1. GaS (R-3m), at 4 GPa: rev-vdW-DF2 (remark: doubtful) effective mass of electrons 0.43 m_0
2. montroydite (HgO), -1.6% biaxial strain in the (010) plane: rev-vdW-DF2 effective mass of electrons 0.85 m_0